Computed values

crystal  space group  case  method  remark  energy of substitution [eV]
tetragonal C3W4  I4/mmm  P(C) (site 2 of 2), 1 in 15  PET-OMat-S (machine-learned potential)  -  1.27
monoclinic sodium yttrium diphosphate (NaYP2O7)  P2_1  Ge(P) (site 1 of 2), 1 in 8  GGA-PBEsol  -  5.24
monoclinic Ga5HfMn2  C2/m  Ta(Hf), 1 in 4  r²SCAN+rVV10  doubtful: it includes the strain energy of another functional's geometry  1.22
UFe2P2  I4/mmm  Ru substituting for Fe, 1 in 10  GGA-PBEsol  -  0.47
Ag4Al7  P1  Zn substituting for Ag (site 2 of 4), 1 in 12  mBEEF  doubtful: it includes the strain energy of another functional's geometry  0.15
trigonal Cu2PtZn3  P-3m1  Mg(Zn) (next to 7 Cu, 1 Pt and 6 Zn), 1 in 18  PET-OMat-S (machine-learned potential)  -  -0.20
orthorhombic Ba2Pt3Si4Zn  C222  La(Ba), 1 in 6  r²SCAN+SOC  doubtful: it includes the strain energy of another functional's geometry  -1.61
cubic AgLaPt4  F-43m  Cd(Ag), 1 in 4  GGA-PBEsol  -  -0.69